Computed values

Crystal & Symmetry & System & Functional & Remark & Result \\
\hline
2H-WS2 & P63/mmc & Mg on W's site & r2SCAN+rVV10 & this charge state isn't settled & Q_Bader(Mg), q = -1 1.69 e; Q_Bader(Mg), q = -2 1.69 e \\
pristine Ru(0001) & - & iodoethane adsorbed, 1.01 nm² cell & transition-state theory on rev-vdW-DF2//r2SCAN+rVV10 & this method missed its lab check on desorption & Arrhenius E_des for intact molecular desorption at 250 °C 1.33 eV; log10 k_des (k_des in s⁻¹) for desorption of the intact molecule at 150 °C 0.5; log10 k_des (k_des in s⁻¹) for desorption of the intact molecule at 250 °C 3.5; log10 k_des (k_des in s⁻¹) for desorption of the intact molecule at 350 °C 5.5; log10 k_des (k_des in s⁻¹) for desorption of the intact molecule at 450 °C 7.0 \\
Cl-loss channel forming NiCl⁻ in DEA to gaseous NiCl2 & - & - & r2SCAN-D4//ωB97X-D3(BJ) & not checked against measurements; a ground state's spin is unsure & thermochemical threshold at 0 K 2.64 eV \\
rearranged form of amorphous InGaZnO4 with OH, after replacing 6.9 OH per nm² by F & - & removal of one surface atom as InF3(g), 1.16 nm² cell & RPBE//r2SCAN+rVV10 & not checked against measurements; an upper bound; one patch of a glass that a learned potential made & energy cost of removal at the easiest site found, with any ligands abstracted from the surface 3.06 eV \\
gaseous TiF2Cl⁻ & - & triplet, anion of: chlorodifluorotitanium & ωB97X-D3(BJ) & a ground state's spin is unsure & distance between the central Ti atom and a coordinating F atom 1.871 Å; interatomic distance d(Ti-Cl) 2.389 Å; angle subtended at Ti by Cl and F 115 °; F–Ti–F angle 129 ° \\
F-covered RhAl(110) surface with Al/Rh termination (atomic F adlayer) & - & 1.01 nm² cell & rev-vdW-DF2 & not checked against measurements; the surface itself rearranges & mean reaction energy per adsorbate for forming the adlayer from F2(g), at 9.9 nm⁻² -3.56 eV \\
the reaction MoO(NH)Cl3* → MoOCl3* + NH* on Mo/N-terminated β-Mo2N(001) & - & - & rev-vdW-DF2 & this method puts whole depositions too far uphill & ΔrE for separately adsorbed species -0.74 eV \\
CH2C(CH)N adsorbed on Si-terminated CoSi2(111) & - & - & rev-vdW-DF2 & - & nearest-neighbour C_ads–Si_surf distance 1.82 Å; nearest-neighbour C_ads–Co_surf distance 2.16 Å; nearest-neighbour N_ads–Si_surf distance 1.76 Å; nearest-neighbour N_ads–Co_surf distance 2.04 Å; maximum C-H bond length within the adsorbate 1.10 Å; d_max(C-C) within the adsorbate 1.48 Å \\
MoOF⁺ → MoF⁺ + O (gas phase) & - & - & ωB97M-V//ωB97X-D3(BJ) & not checked against measurements; unsure, as CCSD(T) disagrees & dissociation energy at 0 K 5.79 eV \\
SiO2(101) (α-cristobalite, single SiOH: 4.9 nm⁻²) & - & surface O atom (bonded to H and Si, and to W of the adsorbate; donating an H bond to O; level with the adsorbate-free surface's top heavy atom) beside intact adsorbed WOF4, coverage 0.61 per nm² & r2SCAN on r2SCAN+rVV10 geometries & - & ground-state QTAIM charge of O -1.48 e; Bader charge of O with the core hole (hole charge included) -0.89 e \\
gas-phase reaction HfCl4 + Si(OOH)(OSiH3)3 → Hf(OOSi(OSiH3)3)Cl3 + HCl & - & second reactant: a molecular model of a hydroperoxide; surface modeled: silica & ωB97M-V//ωB97X-D3(BJ) & another of the model's groups binds in the highest saddle, which may lie too low & Eckart κ(T) for the highest transition state at T = 100 °C 1; Eckart κ(T) for the highest transition state at T = 200 °C 1; Eckart κ(T) for the highest transition state at T = 300 °C 1; Eckart κ(T) for the highest transition state at T = 400 °C 1 \\
a free-standing (111) film of 2 cation layers cut from polar orthorhombic (Pca21) ZrO2 & - & polar axis c, bare & LDA on r2SCAN+rVV10 geometries & not checked against measurements; includes the effect of the field from its faces' net charge & slab energy in excess of the bulk crystal divided by the total area of both surfaces 1.409 J m-2; energy with respect to the bulk monoclinic (P21/c) phase 1045.9 meV per cation \\
the gas-phase dissociation Ni(allyl)2 → Ni(allyl) + allyl & - & - & ωB97M-V//ωB97X-D3(BJ) & not checked against measurements & BDE at 0 K 3.26 eV \\
thermal atomic layer deposition of Ni2Si by sequential exposure to Ni(CH2CHCH2)2, SiCl4 and H2 on the Ni-terminated (100) surface of δ-Ni2Si (lattice parameters b < a < c) & - & doses: 10 Pa for 2 s then 100 Pa for 10 s then 100 Pa for 10 s, with 5 s purges & a mean-field microkinetic model on RPBE//rev-vdW-DF2 (worse than guessing on published processes) & this model missed its lab check; growth from the precursor alone may be false; the precursor already loosens a ligand as it lands; the model has no sink for the precursor's carbon, so any that stays limits growth; unlimited, CVD-like growth from an endless supply of gas, off the film's composition, with solid C favoured & net areal density of Ni atoms added per cycle at 400 °C 170000 atoms/nm²; net areal density of Si atoms added per cycle at 400 °C 0.034 atoms/nm² \\
Zr(cyclo[CCHCHCHCH])(CH3)2Cp adsorbed on Si-terminated ZrSi2(021) (axes c < a < b) & - & - & optB88-vdW//rev-vdW-DF2 & the same calculation in rev-vdW-DF2 missed its lab check & E_f [reference phases: Zr(s), CH4(g), H2(g)] 9.29 eV \\
the gas-phase dissociation CoCl2(OH2) → CoCl2 + H2O & - & - & B2GP-PLYP-D3(BJ)//ωB97X-D3(BJ) & not checked against measurements & BDE at 0 K 0.71 eV \\
cubic gallium(III) arsenide & - & vacancy–tin defect pair (V_{Ga}–Sn_{Ga}), charge -2, atom: As with 2 Ga at 2.45 Å and 1 Sn at 2.59 Å, 2.1 Å from the defect & r2SCAN ΔSCF & such values missed their lab check; one k-point can split like atoms by about 0.3 eV & As 3d binding energy shift with respect to the pristine bulk -0.72 eV; initial-state component of the arsenic 3d XPS chemical shift, referenced to the defect-free host -0.65 eV; core-hole screening component of the arsenic 3d XPS chemical shift vs. the defect-free crystal -0.07 eV \\
the gas-phase oxidative addition Ni(CO)3 + CH3CH2I → Ni(C2H5)I(CO)3 & - & - & PBE0-D3(BJ)//ωB97X-D3(BJ) & the same calculation in ωB97M-V missed its lab check on activation energies; backside and radical paths weren't searched & enthalpy of the singlet transition state relative to the separated reactants at 298 K 90.9 kJ mol⁻¹ \\
aqueous half-reaction [MoO2F4]²⁻ + e⁻ ⇌ [MoO2F4]³⁻ & - & - & ωB97M-V/C-PCM//B3LYP-D4 with no outer waters and a literature proton hydration energy & the same calculation in ωB97M-V/SMD missed its lab check & standard half-cell reduction potential versus SHE -1.30 V \\
β-silicon nitride & - & gold interstitial, charge -2, spin 1/2, about Cs symmetry, nucleus: Si with 4 N at 1.74 to 1.79 Å, 2.92 Å from the atom with the most spin & PBEsol on HSE06 geometries & this charge is never the stable one; the isotropic part lacks core polarization & ²⁹Si isotropic hyperfine coupling constant -10.6 MHz; anisotropic part b of the silicon-29 hyperfine interaction (where A∥ = a + 2b) -0.73 MHz \\
one adsorbed Cu atom on an Ta(110) substrate & - & unreacted with the surface & PBEsol & the same calculation in r2SCAN+rVV10 missed its lab check & adsorption energy relative to the isolated gas-phase atom (positive = exothermic) 3.99 eV \\
gaseous GaH2(SH) & - & - & PBE0-D3(BJ) & - & dipole moment μ 1.17 D; energy of the highest occupied molecular orbital -7.73 eV; calculated E_gap (HOMO-LUMO) 6.21 eV; ZPE correction to the electronic energy 60.1 kJ mol⁻¹; S°_298 278 J/(mol K); wavenumber of the strongest IR-active mode in the harmonic approximation 2029 1/cm \\
diamond-cubic Ge & Fd-3m & interstitial C, net spin 0 μB at charge 0 and 1 μB at charge -1 & HSE06 & the spin is unsure; a lower electronic state was found; the carrier changes its orbital on the way; one vibration describes it poorly; such barriers missed their lab check, and real ones can be far lower & classical barrier for hole capture at charge state -1 (configuration-coordinate diagram) 0.15 eV \\
C interstitial segregant at the (101)[010] symmetrical tilt grain boundary in CuAl2 (θ phase) & - & one solute atom per 0.92 nm² & PBEsol & not checked against measurements; a lower structure of the clean boundary exists & ΔW_sep per solute atom (Rice-Wang), solute at the most stable site of either fracture surface, negative for embrittlement 0.40 eV \\